Crystal  System  Theory  Remark  IP [eV]
PdN2O6  neutral N vacancy in a sheet, 36-atom cell  SCAN  doubtful  7.38